Within r2SCAN+rVV10, the band of the antisymmetric N-C stretch of CH3 bonded to N (the highest in wavenumber of 3 such; one mode per cell) at the reacting site after the step Hf(NMe2)4 → Hf(NMe2)3* + NMe2* on bare (10-10) surface of AlN (simulation cell of 0.9 nm²) (remark: the product may have lower forms) is found to have an average bond length for the stretching mode of 1.443 Å and a Cartesian interatomic force constant along the bond of 20.7 eV/Å². an adjacent Co-on-W and O-on-Se substitution pair in suspended monolayer 2H-WSe2 was studied in r2SCAN+rVV10, where its ground-state charge for electron chemical potential at midgap equals 0.00 e.